First-principles data

PBEsol + harmonic transition-state theory on rescaled r2SCAN geometries and vibrations gives diffusion of interstitial I in TiC (Fm-3m, No. 225) (I on the C sublattice in equilibrium, displaced C ejected, ambient 1 bar of I2, dilute-limit, compound formation neglected) (remark: not checked against measurements; the small cell strains the interstitial, raising its energy; the small cell strains the saddle, raising its energy; a lower path may have been missed) a log₁₀ of the permeability Φ (atoms m⁻¹ s⁻¹) at 100 °C of -172.7, a log₁₀ of the permeability Φ (atoms m⁻¹ s⁻¹) at 400 °C of -87.8 and a log₁₀ of the permeability Φ (atoms m⁻¹ s⁻¹) at 800 °C of -48.2. RPBE + harmonic transition-state theory on rescaled r2SCAN geometries and vibrations gives diffusion of interstitial O in CoSi2 (Fm-3m, No. 225) (in 1 bar H2O + 1 bar H2, dilute limit assumed, compound phases excluded) (remark: not checked against measurements; one saddle of the network is mostly a move of host atoms, with an assumed prefactor; one hop wasn't confirmed by a DFT saddle, so a barrier may be higher) a log₁₀ of the permeability Φ (atoms m⁻¹ s⁻¹) at 100 °C of -14.0, a log₁₀ of the permeability Φ (atoms m⁻¹ s⁻¹) at 400 °C of 1.6 and a log₁₀ of the permeability Φ (atoms m⁻¹ s⁻¹) at 800 °C of 9.0. r2SCAN + harmonic transition-state theory predicts that diffusion of interstitial C in TiSi2 (Cmcm, No. 63) (parallel to [001], where diffusion is fastest, CH4 and H2 partial pressures of 1 bar each, dilute-solution approximation, ignoring compound formation) (remark: not checked against measurements) has a log₁₀ of the permeability Φ (atoms m⁻¹ s⁻¹) at 100 °C of -40.7, a log₁₀ of the permeability Φ (atoms m⁻¹ s⁻¹) at 400 °C of -10.2 and a log₁₀ of the permeability Φ (atoms m⁻¹ s⁻¹) at 800 °C of 4.2. RPBE + harmonic transition-state theory on rescaled r2SCAN geometries and vibrations gives diffusion of interstitial N in Mo3Si (Pm-3n, No. 223) (in 1 bar NH3 + 1 bar H2, dilute limit assumed, compound phases excluded) (remark: not checked against measurements) a log₁₀ of the permeability Φ (atoms m⁻¹ s⁻¹) at 100 °C of -26.8, a log₁₀ of the permeability Φ (atoms m⁻¹ s⁻¹) at 400 °C of -4.2 and a log₁₀ of the permeability Φ (atoms m⁻¹ s⁻¹) at 800 °C of 6.5. r2SCAN + harmonic transition-state theory predicts that diffusion of interstitial N in NbAl3 (I4/mmm, No. 139) ((001) in-plane, fastest direction overall, N2 gas at 1 bar, extrapolated from infinite dilution assuming no compound forms) (remark: not checked against measurements) has a log₁₀ of the permeability Φ (atoms m⁻¹ s⁻¹) at 100 °C of -8.0, a log₁₀ of the permeability Φ (atoms m⁻¹ s⁻¹) at 400 °C of 3.6 and a log₁₀ of the permeability Φ (atoms m⁻¹ s⁻¹) at 800 °C of 9.1. r2SCAN + harmonic transition-state theory predicts that diffusion of interstitial S in Ti (P63/mmc, No. 194) ((001) in-plane, fastest direction overall, S2 gas at 1 bar, extrapolated from infinite dilution assuming no compound forms) (remark: not checked against measurements; beyond the dilute limit, so only a formal value) has a log₁₀ of the permeability Φ (atoms m⁻¹ s⁻¹) at 100 °C of 37.5, a log₁₀ of the permeability Φ (atoms m⁻¹ s⁻¹) at 400 °C of 28.7 and a log₁₀ of the permeability Φ (atoms m⁻¹ s⁻¹) at 800 °C of 24.7. r2SCAN+rVV10 + harmonic transition-state theory on rescaled r2SCAN geometries and vibrations predicts that diffusion of interstitial C in MoP (P-6m2, No. 187) (along the fastest axis, parallel to the (001) plane, CH4 and H2 partial pressures of 1 bar each, dilute-solution approximation, compound formation neglected) (remark: not checked against measurements) has a log₁₀ of the permeability Φ (atoms m⁻¹ s⁻¹) at 100 °C of -52.0, a log₁₀ of the permeability Φ (atoms m⁻¹ s⁻¹) at 400 °C of -16.6 and a log₁₀ of the permeability Φ (atoms m⁻¹ s⁻¹) at 800 °C of 0.1. RPBE + harmonic transition-state theory on rescaled r2SCAN geometries and vibrations gives diffusion of interstitial P in MoN (Pnma, No. 62) (parallel to [001], the direction of highest diffusivity, in 1 bar PH3 + 1 bar H2, treated as a dilute solid solution with no compound phases, at equilibrium P replaces one N and pushes it off its site) (remark: not checked against measurements; the defect's cell may have distorted, which slightly raises its energy; the small cell strains the interstitial, raising its energy; the small cell strains the saddle, raising its energy; one saddle of the network is mostly a move of host atoms, with an assumed prefactor; a lower path may have been missed; reaching this path from the most stable site may cost more) a log₁₀ of the permeability Φ (atoms m⁻¹ s⁻¹) at 100 °C of -79.0, a log₁₀ of the permeability Φ (atoms m⁻¹ s⁻¹) at 400 °C of -33.6 and a log₁₀ of the permeability Φ (atoms m⁻¹ s⁻¹) at 800 °C of -12.5. RPBE + harmonic transition-state theory on rescaled r2SCAN geometries and vibrations gives diffusion of interstitial B in Ni2Si (Pnma, No. 62) (parallel to [010], where diffusion is fastest, B2H6 and H2 partial pressures of 1 bar each, dilute-solution approximation, ignoring compound formation) (remark: not checked against measurements; reaching this path from the most stable site may cost more) a log₁₀ of the permeability Φ (atoms m⁻¹ s⁻¹) at 100 °C of -4.0, a log₁₀ of the permeability Φ (atoms m⁻¹ s⁻¹) at 400 °C of 9.9 and a log₁₀ of the permeability Φ (atoms m⁻¹ s⁻¹) at 800 °C of 16.5. PBEsol + harmonic transition-state theory on rescaled r2SCAN geometries and vibrations gives O migration by the interstitial mechanism in ZrC (Fm-3m) (at rest O takes a site of C and pushes that atom out, under 1 bar of O2, as if the solution stayed dilute and no compound formed) (remark: not checked against measurements; reaching this path from the most stable site may cost more; beyond the dilute limit, so only a formal value) a log₁₀ of the permeability Φ (atoms m⁻¹ s⁻¹) at 100 °C of 2.4, a log₁₀ of the permeability Φ (atoms m⁻¹ s⁻¹) at 400 °C of 9.3 and a log₁₀ of the permeability Φ (atoms m⁻¹ s⁻¹) at 800 °C of 12.6. r2SCAN + harmonic transition-state theory predicts that diffusion of interstitial Cl in V (Im-3m, No. 229) (at 1 bar Cl2, assuming a dilute solution and no compound formation) (remark: not checked against measurements; run without spin, though r2SCAN would give the crystal moments) has a log₁₀ of the permeability Φ (atoms m⁻¹ s⁻¹) at 100 °C of -2.4, a log₁₀ of the permeability Φ (atoms m⁻¹ s⁻¹) at 400 °C of 6.5 and a log₁₀ of the permeability Φ (atoms m⁻¹ s⁻¹) at 800 °C of 10.6. r2SCAN+rVV10 + harmonic transition-state theory on rescaled r2SCAN geometries and vibrations gives diffusion of interstitial B in Ti2N (P42/mnm, No. 136) (parallel to [001], where diffusion is fastest, B2H6 and H2 partial pressures of 1 bar each, dilute-solution approximation, ignoring compound formation) (remark: not checked against measurements; one saddle of the network is mostly a move of host atoms, with an assumed prefactor; beyond the dilute limit, so only a formal value) a log₁₀ of the permeability Φ (atoms m⁻¹ s⁻¹) at 100 °C of 15.0, a log₁₀ of the permeability Φ (atoms m⁻¹ s⁻¹) at 400 °C of 20.5 and a log₁₀ of the permeability Φ (atoms m⁻¹ s⁻¹) at 800 °C of 23.2. RPBE + harmonic transition-state theory on rescaled r2SCAN geometries and vibrations gives diffusion of interstitial F in WSi2 (I4/mmm, No. 139) (along the fastest axis, parallel to the (001) plane, HF and H2 partial pressures of 1 bar each, dilute-solution approximation, compound formation neglected) (remark: not checked against measurements) a log₁₀ of the permeability Φ (atoms m⁻¹ s⁻¹) at 100 °C of -64.6, a log₁₀ of the permeability Φ (atoms m⁻¹ s⁻¹) at 400 °C of -27.9 and a log₁₀ of the permeability Φ (atoms m⁻¹ s⁻¹) at 800 °C of -10.8. PBEsol + harmonic transition-state theory on rescaled r2SCAN geometries and vibrations predicts that diffusion of interstitial O in MoSi2 (I4/mmm, No. 139) ((001) in-plane, fastest direction overall, O2 gas at 1 bar, extrapolated from infinite dilution assuming no compound forms) (remark: not checked against measurements) has a log₁₀ of the permeability Φ (atoms m⁻¹ s⁻¹) at 100 °C of -7.1, a log₁₀ of the permeability Φ (atoms m⁻¹ s⁻¹) at 400 °C of 4.2 and a log₁₀ of the permeability Φ (atoms m⁻¹ s⁻¹) at 800 °C of 9.5. PBEsol + harmonic transition-state theory on rescaled r2SCAN geometries and vibrations gives O migration by the interstitial mechanism in ZrB2 (P6/mmm) (in the fastest direction, within the (001) plane, under 1 bar of O2, as if the solution stayed dilute and no compound formed) (remark: not checked against measurements) a log₁₀ of the permeability Φ (atoms m⁻¹ s⁻¹) at 100 °C of -14.9, a log₁₀ of the permeability Φ (atoms m⁻¹ s⁻¹) at 400 °C of -0.4 and a log₁₀ of the permeability Φ (atoms m⁻¹ s⁻¹) at 800 °C of 6.4. r2SCAN + harmonic transition-state theory predicts that diffusion of interstitial N in Ti5Si3 (P63/mcm, No. 193) (parallel to [001], where diffusion is fastest, NH3 and H2 partial pressures of 1 bar each, dilute-solution approximation, ignoring compound formation) (remark: not checked against measurements; beyond the dilute limit, so only a formal value) has a log₁₀ of the permeability Φ (atoms m⁻¹ s⁻¹) at 100 °C of 24.0, a log₁₀ of the permeability Φ (atoms m⁻¹ s⁻¹) at 400 °C of 23.6 and a log₁₀ of the permeability Φ (atoms m⁻¹ s⁻¹) at 800 °C of 23.6. r2SCAN+rVV10 + harmonic transition-state theory on rescaled r2SCAN geometries and vibrations predicts that diffusion of interstitial N in Ta2C (P-3m1, No. 164) ((001) in-plane, fastest direction overall, N2 gas at 1 bar, extrapolated from infinite dilution assuming no compound forms) (remark: not checked against measurements; one saddle of the network is mostly a move of host atoms, with an assumed prefactor; beyond the dilute limit, so only a formal value) has a log₁₀ of the permeability Φ (atoms m⁻¹ s⁻¹) at 100 °C of 0.5, a log₁₀ of the permeability Φ (atoms m⁻¹ s⁻¹) at 400 °C of 8.2 and a log₁₀ of the permeability Φ (atoms m⁻¹ s⁻¹) at 800 °C of 11.8. r2SCAN + harmonic transition-state theory gives diffusion of interstitial I in Mo (Im-3m, No. 229) (in 1 bar HI + 1 bar H2, dilute limit assumed, compound phases excluded) (remark: not checked against measurements; the small cell strains the interstitial, raising its energy; the small cell strains the saddle, raising its energy) a log₁₀ of the permeability Φ (atoms m⁻¹ s⁻¹) at 100 °C of -141.7, a log₁₀ of the permeability Φ (atoms m⁻¹ s⁻¹) at 400 °C of -71.4 and a log₁₀ of the permeability Φ (atoms m⁻¹ s⁻¹) at 800 °C of -38.7. r2SCAN + harmonic transition-state theory gives diffusion of interstitial F in Ta4N3 (I4/mmm, No. 139) (F displacing N from its site, fast direction (near-isotropic), F2 at 1 bar, dilute, no compound formed) (remark: not checked against measurements) a log₁₀ of the permeability Φ (atoms m⁻¹ s⁻¹) at 100 °C of -16.6, a log₁₀ of the permeability Φ (atoms m⁻¹ s⁻¹) at 400 °C of -1.1 and a log₁₀ of the permeability Φ (atoms m⁻¹ s⁻¹) at 800 °C of 6.1. r2SCAN + harmonic transition-state theory gives diffusion of interstitial O in HfB2 (P6/mmm, No. 191) (fastest diffusion direction [001], 1 bar O2, dilute limit assumed, compound formation neglected) (remark: not checked against measurements) a log₁₀ of the permeability Φ (atoms m⁻¹ s⁻¹) at 100 °C of -21.6, a log₁₀ of the permeability Φ (atoms m⁻¹ s⁻¹) at 400 °C of -3.9 and a log₁₀ of the permeability Φ (atoms m⁻¹ s⁻¹) at 800 °C of 4.3. r2SCAN + harmonic transition-state theory gives Ar migration by the interstitial mechanism in TiAl3 (I4/mmm) (at rest Ar takes a site of Al and pushes that atom out, in the fastest direction, within the (001) plane, under 1 bar of Ar, as if the solution stayed dilute and no compound formed) (remark: not checked against measurements; the lowest interstitial has a host atom off its site, which may take a high barrier to reach; in the undisturbed crystal it would dissolve less, bind to vacancies much more strongly and perhaps move faster; one saddle of the network is mostly a move of host atoms, with an assumed prefactor; reaching this path from the most stable site may cost more) a log₁₀ of the permeability Φ (atoms m⁻¹ s⁻¹) at 100 °C of -116.9, a log₁₀ of the permeability Φ (atoms m⁻¹ s⁻¹) at 400 °C of -57.8 and a log₁₀ of the permeability Φ (atoms m⁻¹ s⁻¹) at 800 °C of -30.3. r2SCAN + harmonic transition-state theory predicts that P migration by the interstitial mechanism in RhSi (Pnma) (at rest P takes a site of Si and pushes that atom out, in the fastest direction, along [010], under 1 bar of P2, as if the solution stayed dilute and no compound formed) (remark: not checked against measurements; the lowest interstitial has a host atom off its site, which may take a high barrier to reach; in the undisturbed crystal it would dissolve less, bind to vacancies more strongly and perhaps move faster; one saddle of the network is mostly a move of host atoms, with an assumed prefactor; one hop wasn't confirmed by a DFT saddle, so a barrier may be higher; reaching this path from the most stable site may cost more) has a log₁₀ of the permeability Φ (atoms m⁻¹ s⁻¹) at 100 °C of -18.2, a log₁₀ of the permeability Φ (atoms m⁻¹ s⁻¹) at 400 °C of -2.6 and a log₁₀ of the permeability Φ (atoms m⁻¹ s⁻¹) at 800 °C of 4.7. RPBE + harmonic transition-state theory on rescaled r2SCAN geometries and vibrations predicts that diffusion of interstitial B in Zr (P63/mmc, No. 194) (along the fastest axis, parallel to the (001) plane, B2H6 and H2 partial pressures of 1 bar each, dilute-solution approximation, compound formation neglected) (remark: the same calculation in r2SCAN missed its lab check on diffusivities; beyond the dilute limit, so only a formal value) has a log₁₀ of the permeability Φ (atoms m⁻¹ s⁻¹) at 100 °C of 17.1, a log₁₀ of the permeability Φ (atoms m⁻¹ s⁻¹) at 400 °C of 22.1 and a log₁₀ of the permeability Φ (atoms m⁻¹ s⁻¹) at 800 °C of 24.5. r2SCAN+rVV10 + harmonic transition-state theory on rescaled r2SCAN geometries and vibrations predicts that diffusion of interstitial Br in WN (Pm-3m, No. 221) (Br on the N sublattice in equilibrium, displaced N ejected, ambient 1 bar of Br2, dilute-limit, compound formation neglected) (remark: not checked against measurements; the lowest interstitial has a host atom off its site, which may take a high barrier to reach; in the undisturbed crystal it would dissolve less, bind to vacancies much more strongly and perhaps move faster; the small cell strains the interstitial, raising its energy; one saddle of the network is mostly a move of host atoms, with an assumed prefactor; a lower path may have been missed) has a log₁₀ of the permeability Φ (atoms m⁻¹ s⁻¹) at 100 °C of -120.6, a log₁₀ of the permeability Φ (atoms m⁻¹ s⁻¹) at 400 °C of -59.4 and a log₁₀ of the permeability Φ (atoms m⁻¹ s⁻¹) at 800 °C of -31.0.